DFT results

Task: estimate the r2SCANh result for Hf7TiO16 (P1, No. 1).
Answer: static permittivity 24.9

Q: What does isotropic Eliashberg theory in r2SCAN give for SrLa2Ga6 (P6/mmm)?
A: The superconducting temperature by isotropic Eliashberg theory is 2.7 K.

Q: What does r2SCAN+rVV10 give for an InSbSe(010) slab (Pm, No. 6) (remark: perhaps lowered by a distortion)?
A: The surface energy is 0.70 J/m2.

Task: estimate the rev-vdW-DF2 result for GeSbTe3 (R3m, No. 160).
Answer: energy of formation -0.07 eV/atom

Q: What does r2SCAN+rVV10 give for Ga2GeSe (I-42d, No. 122)?
A: The lattice thermal conductivity along a at 300 K by the Boltzmann equation in r2SCAN is 10.82 W/(m K), the lattice thermal conductivity along b at 300 K by the Boltzmann equation in r2SCAN is 10.82 W/(m K), the lattice thermal conductivity along c at 300 K by the Boltzmann equation in r2SCAN is 10.25 W/(m K), the free path beyond which half of the heat is carried at 300 K by the Boltzmann equation in r2SCAN is 92.8 nm, the mean lattice thermal conductivity with one isotope of each element at 300 K by the Boltzmann equation in r2SCAN is 10.91 W/(m K) and the share of the heat-carrying phonons' scattering that is by four-phonon collisions at 300 K by the Boltzmann equation in r2SCAN is 10.2 %.

Q: What does r²SCAN give for SnN2 (Pa-3)?
A: The shear modulus is 158 GPa and the Young's modulus is 379 GPa.

Task: estimate the r2SCAN+rVV10 result for Na3Se2S (P-62m).
Answer: energy of formation -0.98 eV/atom

Q: What does r²SCAN give for the (110) surface of BeO (beryllium oxide) (F-43m, No. 216)?
A: The surface energy is 1.66 J/m2.

Task: estimate the Boltzmann equation in r2SCAN result for CaNb2O6 (calcium metaniobate) (P2_1/c, No. 14).
Answer: share of the lattice thermal conductivity that is tunnelling between modes at 300 K by the Boltzmann equation in r2SCAN 16.05 %, ratio of the best direction's lattice thermal conductivity to the worst's at 300 K by the Boltzmann equation in r2SCAN 1.79, lattice thermal conductivity in its worst direction at 300 K by the Boltzmann equation in r2SCAN 3.40 W/(m K), mean width of the phonons, as a share of their frequency, at 300 K by the Boltzmann equation in r2SCAN 2.36 %, mean lattice thermal conductivity at 300 K by the Boltzmann equation in r2SCAN 4.36 W/(m K) and mean lattice thermal conductivity in r2SCAN at 300 K in grains of 20 nm 2.66 W/(m K)

Q: What does r²SCAN give for Ti6MoCo5 (Immm, No. 71)?
A: The theoretical band gap is 0.00 eV.

Q: What does HSEsol give for AgSnF6 (P-1)?
A: The theoretical band gap is 2.87 eV.

Q: What does r2SCAN+rVV10 give for RbSrTaS4 (Pnma)?
A: The net moment is 0.00 μB/atom.